First-principles data

Q: What does r²SCAN give for Zr3Cu2AuAl3 (space group P-62m)?
A: The spectral reflectance R(λ) at 450 nm is 52 %, the spectral reflectance R(λ) at 550 nm is 52 %, the spectral reflectance R(λ) at 633 nm is 55 % and the spectral reflectance R(λ) at 650 nm is 55 %.

Task: estimate the r²SCAN result for GaLaSrGe (space group Amm2, orthorhombic).
Answer: spectral reflectance R(λ) at 450 nm 48 %, spectral reflectance R(λ) at 550 nm 46 %, spectral reflectance R(λ) at 633 nm 43 % and spectral reflectance R(λ) at 650 nm 43 %

Q: What does r²SCAN give for Co4CrHf (space group F-43m, cubic)?
A: The spectral reflectance R(λ) at 450 nm is 57 %, the spectral reflectance R(λ) at 550 nm is 60 %, the spectral reflectance R(λ) at 633 nm is 60 % and the spectral reflectance R(λ) at 650 nm is 60 %.

Task: estimate the r²SCAN result for Sn3IrRh4Sr2 (space group P-4m2, tetragonal).
Answer: spectral reflectance R(λ) at 450 nm 47 %, spectral reflectance R(λ) at 550 nm 52 %, spectral reflectance R(λ) at 633 nm 56 % and spectral reflectance R(λ) at 650 nm 57 %

Task: estimate the r²SCAN result for Au2PtCa4 (space group R-3m, rhombohedral).
Answer: spectral reflectance R(λ) at 450 nm 41 %, spectral reflectance R(λ) at 550 nm 58 %, spectral reflectance R(λ) at 633 nm 70 % and spectral reflectance R(λ) at 650 nm 71 %

Task: estimate the r2SCAN+rVV10 result for Bi2Zn2Sr (space group I4/mmm, tetragonal).
Answer: spectral reflectance R(λ) at 450 nm 57 %, spectral reflectance R(λ) at 550 nm 55 %, spectral reflectance R(λ) at 633 nm 51 % and spectral reflectance R(λ) at 650 nm 51 %

Q: What does r²SCAN give for AuPd9Sb2 (space group P4/mmm, tetragonal)?
A: The spectral reflectance R(λ) at 450 nm is 61 %, the spectral reflectance R(λ) at 550 nm is 65 %, the spectral reflectance R(λ) at 633 nm is 65 % and the spectral reflectance R(λ) at 650 nm is 65 %.

Task: estimate the r²SCAN result for Ru4Ca3Si4 (space group I-43m, cubic).
Answer: spectral reflectance R(λ) at 450 nm 35 %, spectral reflectance R(λ) at 550 nm 39 %, spectral reflectance R(λ) at 633 nm 49 % and spectral reflectance R(λ) at 650 nm 51 %

Q: What does r²SCAN give for InPd2Sc3 (space group P4/mmm, tetragonal)?
A: The spectral reflectance R(λ) at 450 nm is 31 %, the spectral reflectance R(λ) at 550 nm is 46 %, the spectral reflectance R(λ) at 633 nm is 52 % and the spectral reflectance R(λ) at 650 nm is 52 %.

Task: estimate the r²SCAN result for Rh4CaSi2 (space group P4_2/mnm, tetragonal).
Answer: spectral reflectance R(λ) at 450 nm 61 %, spectral reflectance R(λ) at 550 nm 58 %, spectral reflectance R(λ) at 633 nm 56 % and spectral reflectance R(λ) at 650 nm 56 %

Q: What does r²SCAN give for Rh4HfCa2As3 (space group P-4m2, tetragonal)?
A: The spectral reflectance R(λ) at 450 nm is 44 %, the spectral reflectance R(λ) at 550 nm is 45 %, the spectral reflectance R(λ) at 633 nm is 45 % and the spectral reflectance R(λ) at 650 nm is 45 %.

Task: estimate the r²SCAN result for PtPd6CaSr2B2 (space group R-3m, rhombohedral).
Answer: spectral reflectance R(λ) at 450 nm 50 %, spectral reflectance R(λ) at 550 nm 52 %, spectral reflectance R(λ) at 633 nm 55 % and spectral reflectance R(λ) at 650 nm 55 %

Q: What does r²SCAN give for SnAl3Ga2Ca5 (space group P-6m2, hexagonal)?
A: The spectral reflectance R(λ) at 450 nm is 54 %, the spectral reflectance R(λ) at 550 nm is 57 %, the spectral reflectance R(λ) at 633 nm is 54 % and the spectral reflectance R(λ) at 650 nm is 55 %.

Q: What does r²SCAN give for Al3Zn (space group Cmmm, orthorhombic)?
A: The spectral reflectance R(λ) at 450 nm is 88 %, the spectral reflectance R(λ) at 550 nm is 87 %, the spectral reflectance R(λ) at 633 nm is 83 % and the spectral reflectance R(λ) at 650 nm is 82 %.

Q: What does r²SCAN give for GaNa2As2 (space group C2/m, monoclinic)?
A: The spectral reflectance R(λ) at 450 nm is 36 %, the spectral reflectance R(λ) at 550 nm is 34 %, the spectral reflectance R(λ) at 633 nm is 31 % and the spectral reflectance R(λ) at 650 nm is 30 %.

Q: What does r²SCAN give for CaCuSb2 (space group P4/nmm)?
A: The spectral reflectance R(λ) at 450 nm is 25 %, the spectral reflectance R(λ) at 550 nm is 46 %, the spectral reflectance R(λ) at 633 nm is 60 % and the spectral reflectance R(λ) at 650 nm is 62 %.

Q: What does r²SCAN give for ZnCaSi (space group Pnma, orthorhombic)?
A: The spectral reflectance R(λ) at 450 nm is 57 %, the spectral reflectance R(λ) at 550 nm is 55 %, the spectral reflectance R(λ) at 633 nm is 49 % and the spectral reflectance R(λ) at 650 nm is 49 %.

Q: What does r²SCAN give for SnNi2Mg (space group P6_3/mmc, hexagonal)?
A: The spectral reflectance R(λ) at 450 nm is 38 %, the spectral reflectance R(λ) at 550 nm is 54 %, the spectral reflectance R(λ) at 633 nm is 55 % and the spectral reflectance R(λ) at 650 nm is 55 %.

Task: estimate the r²SCAN result for GaCa2SrO (space group P4/mmm, tetragonal).
Answer: spectral reflectance R(λ) at 450 nm 37 %, spectral reflectance R(λ) at 550 nm 35 %, spectral reflectance R(λ) at 633 nm 30 % and spectral reflectance R(λ) at 650 nm 29 %

Task: estimate the r²SCAN result for Ru7W (space group P-6m2, hexagonal).
Answer: spectral reflectance R(λ) at 450 nm 67 %, spectral reflectance R(λ) at 550 nm 69 %, spectral reflectance R(λ) at 633 nm 68 % and spectral reflectance R(λ) at 650 nm 68 %

Task: estimate the r²SCAN result for La12AlSi5 (space group Immm).
Answer: spectral reflectance R(λ) at 450 nm 52 %, spectral reflectance R(λ) at 550 nm 56 %, spectral reflectance R(λ) at 633 nm 57 % and spectral reflectance R(λ) at 650 nm 57 %

Q: What does r²SCAN give for BiZrHf2 (space group P4/mmm, tetragonal)?
A: The spectral reflectance R(λ) at 450 nm is 53 %, the spectral reflectance R(λ) at 550 nm is 52 %, the spectral reflectance R(λ) at 633 nm is 48 % and the spectral reflectance R(λ) at 650 nm is 49 %.

Task: estimate the r²SCAN result for AlGa2Zr (space group I-4m2, tetragonal).
Answer: spectral reflectance R(λ) at 450 nm 56 %, spectral reflectance R(λ) at 550 nm 51 %, spectral reflectance R(λ) at 633 nm 46 % and spectral reflectance R(λ) at 650 nm 46 %

Q: What does r²SCAN give for YbH2P2O7 (space group C2/c)?
A: The spectral reflectance R(λ) at 450 nm is 8 %, the spectral reflectance R(λ) at 550 nm is 10 %, the spectral reflectance R(λ) at 633 nm is 8 % and the spectral reflectance R(λ) at 650 nm is 8 %.